DFT results

ordered W0.25Mo0.75S2 (space group Imm2), (010) plane strained biaxially by +2%; PBE+D3(BJ); cell volume per atom: 17.9 Å^3/atom
MgGe3O7 (space group C2); HSE06@PBE; theoretical bandgap: 4.72 eV
CoPdSi2 (space group P21); PBE (remark: doubtful: it includes the strain energy of another functional's geometry); E_form: -0.38 eV atom⁻¹
WHfSi2O8 (space group Imm2), (001) plane strained biaxially by +1%; HSE06@PBE; theoretical lowest direct bandgap: 1.491 eV
Sr2PbTiO6 (space group P4/mmm); r2SCAN; CBM effective mass: 0.31 m0
AlSc2N3 (space group C2/m), C2/m order with 50% unlike pairs; r2SCAN; theoretical bandgap: 0.82 eV
YScAlN3 (space group Imm2); PBE; directional harmonic mean hole mass ⟨1/m_h*⟩⁻¹: 0.383 m0
PtPdGeSi (space group Pm); LDA; E_form: -0.60 eV atom⁻¹